Calculations on ZrHf3O8 in P-1 with r2SCAN, of the electrons alone, at long wavelengths yield a linear birefringence of 0.087 and a refractive index (RI) of 2.150. Calculations on HfPbO3 in Pbam with HSE06, of the electrons alone, at long wavelengths yield a linear birefringence of 0.037 and a refractive index (RI) of 2.268. With HSE06, of the electrons alone, at long wavelengths, we obtain for double perovskite MgLa2GeO6 a linear birefringence of 0.037 and a refractive index (RI) of 2.028. With r2SCAN, of the electrons alone, at long wavelengths, we obtain for SnHf3O8 in P2 a linear birefringence of 0.068 and a refractive index (RI) of 2.078. Experimentally, CrBaO4 (Pnma) has a refractive index of 1.96 (hashemite, at 589 nm, orthorhombic). Calculations on CrBaO4 in Pnma with r2SCAN, of the electrons alone, at long wavelengths yield a linear birefringence of 0.008 and a refractive index (RI) of 1.856. Calculations on MoZnTeO6 in P21212 with r2SCAN, of the electrons alone, at long wavelengths yield a linear birefringence of 0.282 and a refractive index (RI) of 2.123. With HSE06, of the electrons alone, at long wavelengths, we obtain for V2Ca2O7 in C2/m a linear birefringence of 0.057 and a refractive index (RI) of 1.802. With HSE06, of the electrons alone, at long wavelengths, we obtain for SrBa2TeO6 in R-3 a linear birefringence of 0.011 and a refractive index (RI) of 1.868.